Calculated properties

crystal & symmetry & functional & result \\
\hline
PbTaS2 & P-6m2 & optB86b-vdW & mass per unit volume 9.15 g/cc; DOS(E_F) 0.29 per eV per atom \\
Sc2Cr3O12 & R-3 & r2SCAN meta-GGA & high-frequency dielectric constant ε_∞ 3.45; wavenumber of the softest optical phonon 16 1/cm; highest zone-centre phonon wavenumber with the longitudinal-optical (LO) correction 1064 1/cm; largest principal refractive index 1.88; maximum principal value of the scandium Born effective charge tensor 5.74 e \\